DFT results

HSEsol predicts that a (100) film of NaZnSb (about 9 Å thick, with Sn for the outermost Zn) has an ionization energy of 4.06 eV.
DFT-r2SCAN gives the NiAs-type chromium(II) telluride (11-20) surface [P63/mmc, #194] (slab thickness = 6.1 Å) an electron work function of 4.29 eV.
DFT (LDA) gives tetragonal Mo4CoPtNi2 [P4/mmm, #123] a net magnetic moment μ of 0.00 μ_B/atom.
optB88-vdW gives rhombohedral Hf2ZrS6 [R-3, #148] a calculated minimum direct band gap of 1.542 eV.
DFT-PBE predicts that GaAl5PSb4As [Pm] has a V/N of 27.3 A^3/atom.
DFT (LDA) predicts that K2TiF6 [P-3m1] (remark: doubtful: it includes the strain energy of another functional's geometry) has a formation energy from the elements of -3.47 eV/atom.
GW (G₀W₀@PBE) gives cubic strontium titanium oxide a calculated band gap Eg of 3.39 eV. When SrTiO3 (Pm-3m) is measured, the band gap is 3.2 eV (cubic perovskite).
PBE+D3(BJ) predicts that a nanosheet of CdI2-type platinum(IV) selenide (1 monolayer) has an electron affinity of 4.32 eV.
DFT-PBEsol gives the anatase hafnium dioxide (001) surface [I41/amd, #141] (slab thickness = 13.1 Å) a surface energy γ of 1.37 J m-2.
DFT-PBEsol predicts that the (11-20) surface of CdZnSSe [P3m1] (8.2 Å film) has an electron affinity of 4.18 eV.
DFT-PBEsol gives silicon-site gallium (site 1 of 3) in monoclinic Pt2Ni6GeSi3 [Pm, #6] (1 in every 6 substituted) a lattice parameter a of 5.292 Å, a cell length b of 3.745 Å, a length of lattice vector c of 7.241 Å, an average nearest-neighbor distance at the 10-coordinate dopant site of 2.563 Å and a change in average atomic volume of 0.541 %.
DFT-PBEsol predicts that the (100) surface of Ti2Mo2CN [Imm2] (8.4 Å film) has a mean density of states in a window of roughly ±0.2 eV centred on EF of 0.860 states/eV per atom.
DFT-PBE gives In2AsP [P-4m2] a highest Γ-point phonon frequency of the simulation cell of 291.5 1/cm and a ΔH_mix relative to InAs (F-43m) and InP (F-43m) of 7.424 meV atom⁻¹.
DFT-PBEsol predicts that a neutral tin monovacancy in rutile tin(IV) oxide [P42/mnm, #136] (24-site supercell) has an average nearest-neighbor outward relaxation at the defect site of 0.085 Å and a maximum host-atom displacement of 0.097 Å.
PET-OMat-S (machine-learned potential) predicts that orthorhombic CoAuSi2 [Pmn21, #31] has a minimum optical phonon frequency ω_min at the Γ point (imaginary modes negative) of 55.18 1/cm.
DFT-r2SCAN predicts that orthorhombic In3Al3AsSb5 [Pmm2, #25] has a calculated widest DOS gap near the Fermi level EF of 0.784 eV and a calculated gap between the highest occupied and lowest unoccupied levels of 0.784 eV.